Calculated properties

crystal; symmetry; case; theory; remark; result; experiment
rhombohedral Bi₂KO₁₂Os₂ScTi; R3; -; HSE; -; "maximum local magnetic moment 1.36 μB; volume magnetization μ0M 0.00 T; FM stabilisation energy against the most favourable competing order -63 meV per magnetic atom"; -
MoN2; P63/mmc; -; r2SCAN+rVV10; -; formation energy per atom -0.49 eV/atom; -
triclinic HfLi₄Lu₇NO₂₃Ta₄; P1; -; r²SCAN; -; "shear modulus μ 67 GPa; elastic modulus 174 GPa"; -
orthorhombic Bi₂O₆ZnZr; Pba2; -; r2SCAN+rVV10; -; "density ρ 8.24 g/cc; decomposition energy (negative if stable) 55 meV/atom; atomization energy per atom 5.08 eV/atom"; -
cadmoindite (cadmium thioindate); -; -; r²SCAN; -; magnetization M 0.00 μB per atom; -
rhombohedral F₁₂KMn₄; R3̄; start: r²SCAN; G0W0@r2SCAN; -; "G0W0 quasiparticle band gap (r2SCAN starting point) 1.48 eV; CBM spin splitting (G0W0, r²SCAN starting point) 2.20 eV; spin splitting ΔE_VBM (G₀W₀/r²SCAN) 3.99 eV"; -
tetragonal AlFeSi; P4/nmm; double counting: fixed, bands: r2scan, kelvin: 600; r2SCAN+DMFT at 600 K with a fixed double counting, paramagnetic; -; paramagnetic DMFT band gap 0.0 eV; -
SrZnGa2S5; P212121; -; r²SCAN; -; volume 23.3 A^3/atom; -
hexagonal InO₃Ru; P6₃; -; r²SCAN; -; calculated bandgap 0.00 eV; -
monoclinic CrMnS₆Th₂; P2₁/c; -; HSE; -; calculated bandgap 1.87 eV; -
Co12Ni; R-3; -; r²SCAN; -; bulk modulus B0 208 GPa; -
orthorhombic As₃Fe₂Ta; Pmc2₁; -; r2SCAN+rVV10; -; magnetization M 0.00 μB per atom; -
LiFeAlH6; P31c; (2-1-16) surface, no spin; r²SCAN; -; surface energy γ 0.77 J m⁻²; -
tetragonal AsLiMn; P4/nmm; -; HSE06 fit to orders, Monte Carlo; classical, and 448 K with the quantum factor; Néel point from a fit to magnetic orders with the HSE06 hybrid functional 320 K; Néel temperature = 374 K
monoclinic GeMgP₄Sc₂; Pm; -; r2SCAN+rVV10; -; "density ρ 3.19 g/cc; decomposition energy (negative if stable) 64 meV/atom; atomization energy per atom 4.55 eV/atom; electronic DOS g(EF) 0.09 per eV per atom"; -
orthorhombic In₂SnTe (1 0 3) surface; Pmma; -; r²SCAN; -; surface energy γ 0.35 J m⁻²; -
ScHf3N5; P21/m; -; r²SCAN; -; magnetization M 0.00 μB per atom; -
cubic AlCo₃Ru₄; Im3̄m; double counting: fixed, bands: pbesol, kelvin: 600; PBEsol+DMFT at 600 K with a fixed double counting, paramagnetic; -; "paramagnetic DMFT band gap 0.0 eV; effective mass enhancement from dynamical mean-field theory 2.79; Sommerfeld coefficient γ per formula unit from DMFT 118.3 mJ/(mol K²); maximum single-axis long-lived local moment of the paramagnetic phase from DMFT 1.27 μB; largest equal-time local moment along one axis in DMFT 1.80 μB"; -
monoclinic BrI₂OTa (3 0 2̄) surface; C2/m; -; r2SCAN+rVV10; -; surface energy γ 0.14 J m⁻²; -
tetragonal Mn₄O₅V; I4/m; start: r²SCAN+U; spin-polarised G0W0@r2SCAN+U; -; energy separation from the CBM up to the lowest empty d state in one-shot GW on r2SCAN+U 1.86 eV; -
monoclinic CuF₄NO (0 1 0) surface; Cc; -; r2SCAN+U; perhaps lowered by a distortion; surface energy γ 0.53 J m⁻²; -
monoclinic Ag₄K₂SeTe₂; C2/m; -; r2SCAN+rVV10; -; formation energy per atom -0.56 eV/atom; -
tetragonal Fe₄S₃; P4/nmm; -; r2SCAN+rVV10; -; volume 17.4 A^3/atom; -
monoclinic SeTa; P2₁/m; -; r2SCAN+rVV10; -; "density ρ 10.61 g/cc; decomposition energy (negative if stable) 26 meV/atom; electronic DOS g(EF) 0.40 per eV per atom"; -